Simulation summary

We ran r2SCAN on O6Ra2TiZr in Fm-3m, No. 225 and found that its atomic volume is 14.2 Å³/atom.